Simulation summary

We ran DFT-PBE on Mg₄HfSiO₈ (C2/m) and found that its volume is 11.0 Å³/atom. When Si2SnGe (P31m) (-1% biaxial strain in the (0001) plane) is calculated with PBE0, the computed smallest direct gap is 1.696 eV.